1. HfZrTi6N8 [Fmmm]: DFT-LDA (remark: doubtful: it includes the strain energy of another functional's geometry) ΔH_mix relative to HfTi3N4 (Pmmm) and ZrTi3N4 (Pmmm) -0.238 meV per atom